the He–Sb pair (neutral atoms, isolated) (energies in the center-of-mass system, classical scattering by the repulsive branch of the lowest state identified) was studied in scalar-relativistic ωB97M-V (remark: not checked against measurements), where its momentum-transfer cross section at 100 eV equals 1.82 Å², its momentum-transfer cross section at 300 eV equals 0.900 Å², its momentum-transfer cross section at 1000 eV equals 0.363 Å² and its momentum-transfer cross section at 3000 eV equals 0.135 Å².
thermal ALD of CoSi2 on Si-terminated CoSi2(111) using Co(CH2CHCH2)(CO)3, SiHCl3 and H2 in sequence (doses: 10 Pa for 2 s then 100 Pa for 10 s then 100 Pa for 10 s, with 5 s purges) was studied in a mean-field microkinetic model on rev-vdW-DF2 (worse than guessing on published processes) (remark: this model missed its lab check; growth from the precursor alone may be false; the model has no sink for the precursor's carbon, so any that stays limits growth; saturation is unsure, as dense layers rebuild the surface; no growth of CoSi2, with solid C favoured; that may be false, as this functional puts deposition too far uphill), where its net Co GPC at 100 °C equals 0.00 atoms/nm² and its net Si GPC at 100 °C equals 0.00 atoms/nm².